{"compound": "Hf2TaCN2", "space_group": "I4mm", "method": "r²SCAN", "formation energy [eV/atom]": -1.41}
{"compound": "CuRh₂V", "space_group": "Fm-3m", "method": "HSE06", "formation energy [eV/atom]": -0.41}
{"compound": "SrPd2GeP", "space_group": "I4mm", "method": "SCAN", "remark": "doubtful: it includes the strain energy of another functional's geometry", "formation energy [eV/atom]": -0.86}
{"compound": "F₆NaRb₂Zn", "space_group": "Fm-3m", "method": "PET-MAD-S 1.6 (machine-learned potential)", "formation energy [eV/atom]": -2.68}
{"compound": "In₄S₃Sn", "space_group": "I4/mmm", "method": "HSE06", "formation energy [eV/atom]": -0.33}
{"compound": "O₆PbSrTi₂", "space_group": "Pmm2", "method": "LDA", "remark": "doubtful: it includes the strain energy of another functional's geometry", "formation energy [eV/atom]": -3.13}
{"compound": "Al₂TaTi", "space_group": "Cmmm", "method": "HSE06", "formation energy [eV/atom]": -0.39}
{"compound": "AgCdPtZn", "space_group": "P4mm", "method": "HSE06", "remark": "doubtful: it relaxed to a cell whose proportions differ from the given one's by over 8%", "formation energy [eV/atom]": -0.23}
{"compound": "Br₃H₃S₃TiZr₂", "space_group": "Cm", "method": "r2SCAN+D3(BJ)", "formation energy [eV/atom]": -1.39}
{"compound": "NaGeSb", "space_group": "R3m", "method": "vdW-DF", "formation energy [eV/atom]": -0.26}
{"compound": "Li2YScSe3S", "space_group": "Pm", "method": "r²SCAN", "formation energy [eV/atom]": -1.94}
{"compound": "Nb4TeS", "space_group": "Imma", "method": "HSE06+D3(BJ)", "formation energy [eV/atom]": -0.61}
{"compound": "CuNiSc", "space_group": "Imma", "method": "LDA", "remark": "doubtful: it includes the strain energy of another functional's geometry", "formation energy [eV/atom]": -0.39}
{"compound": "Al₆Fe₂Mn₃Ni", "space_group": "Cmmm", "method": "HSE06", "remark": "doubtful: it relaxed to a cell whose proportions differ from the given one's by over 8%", "formation energy [eV/atom]": -0.23}
{"compound": "tetragonal Fe2B", "space_group": "I4/mcm", "method": "r²SCAN", "formation energy [eV/atom]": -0.24, "experiment": "formation enthalpy = -17 kcal/mol (298 K)"}
{"compound": "AuRuZnZr", "space_group": "I-4m2", "method": "SCAN", "remark": "doubtful: it includes the strain energy of another functional's geometry", "formation energy [eV/atom]": -0.49}
{"compound": "Cu9Sn2Rh", "space_group": "Immm", "method": "HSE06", "formation energy [eV/atom]": -0.01}
{"compound": "AsClSr₂", "space_group": "R-3m", "method": "AM05", "formation energy [eV/atom]": -1.83}
{"compound": "AsLa₂Se", "space_group": "P4/mmm", "method": "r²SCAN", "formation energy [eV/atom]": -2.10}
{"compound": "Cd4HgTe5", "space_group": "I-4", "method": "LDA", "remark": "doubtful: it includes the strain energy of another functional's geometry", "formation energy [eV/atom]": -0.30}
{"compound": "AgPbBr3", "space_group": "Pm", "method": "r²SCAN", "formation energy [eV/atom]": -0.89}
{"compound": "C₆Sr", "space_group": "R-3m", "method": "r²SCAN", "formation energy [eV/atom]": -0.18}
{"compound": "N₂OSiTi", "space_group": "Cc", "method": "LDA", "formation energy [eV/atom]": -1.93}
{"compound": "Co₂LaRh", "space_group": "R-3m", "method": "r²SCAN", "formation energy [eV/atom]": -0.16}